Simulation summary

When In7IrTaO8 (space group F-43m, cubic) is calculated with r2SCAN, the elastic modulus c11 is 207 GPa, the elastic modulus c12 is 66.0 GPa and the elastic modulus c44 is 35.6 GPa.